Calculated properties

crystal; symmetry; system; theory; lowest q = 0 optical phonon frequency ν_opt (minus sign if imaginary) [cm-1]
ordered InP0.75Sb0.25; No. 160; with the lattice vectors of In4As3Sb; GFN1-xTB (tight binding); 18.50